Simulation summary

We ran rev-vdW-DF2 on La2SnPbO2 [P4mm] and found that its mixing enthalpy with respect to P4/nmm LaSnO and P4/nmm LaPbO is 2.924 meV per atom.